| formula | case | functional | remark | result |
|---|---|---|---|---|
| gas-phase reaction InEt2(hmds) → InEt2 + hmds | hmds: bis(trimethylsilyl)amido | ωB97M(2)//PBE0-D3(BJ) | not checked against measurements | bond dissociation enthalpy at 298 K 364.0 kJ mol⁻¹ |
| gas-phase reaction WCl5(NHtBu) → WCl5 + NHtBu | - | PBE0-D3(BJ) | not checked against measurements; spin-orbit coupling is treated only roughly | bond dissociation enthalpy at 298 K 203.5 kJ mol⁻¹; entropy of reaction at 298 K and 1 bar 190 J/(mol K) |
| gas-phase reaction SiCl2(NMe3) → SiCl2 + NMe3 | - | r²SCAN-D4//PBE0-D3(BJ) | not checked against measurements | bond dissociation enthalpy at 298 K 116.0 kJ mol⁻¹ |
| gas-phase reaction Ti(OMe)3(OiPr) → Ti(OMe)3 + OiPr | - | PBE0-D3(BJ) | not checked against measurements | bond dissociation enthalpy at 298 K 382.0 kJ mol⁻¹; entropy of reaction at 298 K and 1 bar 209 J/(mol K) |
| gas-phase reaction FeCpEt(CO)2 → FeEt(CO)2 + Cp | - | ωB97M-V//PBE0-D3(BJ) | not checked against measurements; unsure, as CCSD(T) disagrees | bond dissociation enthalpy at 298 K 319.1 kJ mol⁻¹; reaction free energy at 298 K and 1 bar 256 kJ mol⁻¹; reaction free energy at 500 K and 1 bar 213 kJ mol⁻¹; reaction free energy at 700 K and 1 bar 170 kJ mol⁻¹ |
| gas-phase reaction B(vinyl)Cl2 → BCl2 + vinyl | - | PBE0-D3(BJ) | not checked against measurements | bond dissociation enthalpy at 298 K 473.8 kJ mol⁻¹; entropy of reaction at 298 K and 1 bar 177 J/(mol K) |
| the gas-phase reaction RhCp(CO)(NMe3) → RhCp(NMe3) + CO | - | ωB97M-V//PBE0-D3(BJ) | not checked against measurements; unsure, as CCSD(T) disagrees | bond dissociation enthalpy at 298 K 200.2 kJ mol⁻¹; reaction free energy at 298 K and 1 bar 145 kJ mol⁻¹; reaction free energy at 500 K and 1 bar 107 kJ mol⁻¹; reaction free energy at 700 K and 1 bar 70 kJ mol⁻¹ |
| gas-phase reaction CoCp(CO)(PEt3) → CoCp(PEt3) + CO | - | r²SCAN-D4//PBE0-D3(BJ) | this method missed its lab check; the functionals disagree widely | bond dissociation enthalpy at 298 K 211.5 kJ mol⁻¹ |